At the HSE06 hybrid DFT level, Cd5Se3Te2 (Imm2) (-1.6% biaxial strain in the (010) plane) shows a lowest zone-centre optic mode frequency (negative when imaginary) of 32.31 cm⁻¹. At the PET-OMat-S (machine-learned potential) level, AuAg2Pt3Ca3Sr3 (C2) shows a lowest zone-centre optic mode frequency (negative when imaginary) of 49.11 cm⁻¹. According to HISS, KRb5O2Te (P4/mmm) has a lowest zone-centre optic mode frequency (negative when imaginary) of 43.39 cm⁻¹. At the GFN1-xTB (tight binding) level, Al4NP2As (Pm) (constrained to the Ga4NP2As lattice) shows a lowest zone-centre optic mode frequency (negative when imaginary) of 74.50 cm⁻¹. At the DFT (PBEsol) level, AlCu5Ag2 (I4/mmm) shows a lowest zone-centre optic mode frequency (negative when imaginary) of 55.42 cm⁻¹, a phonon contribution to the basal-plane electrical resistivity at 300 K of 4.461 μΩ cm, an e-ph resistivity at 300 K (I ∥ c) of 4.726 μΩ cm, an electron-phonon coupling strength λ of 0.226 and an electronic mean free path at T = 300 K of 20.30 nm. According to PET-MAD-S 1.6 (machine-learned potential), La2W4SiGe3C2 (I4mm) has a lowest zone-centre optic mode frequency (negative when imaginary) of 90.77 cm⁻¹. According to r2SCAN meta-GGA, PdSn2 (Pnnm) has a lowest zone-centre optic mode frequency (negative when imaginary) of 45.85 cm⁻¹. At the PET-OMat-S (machine-learned potential) level, Al2PtCo (Pmc21) shows a lowest zone-centre optic mode frequency (negative when imaginary) of 71.35 cm⁻¹.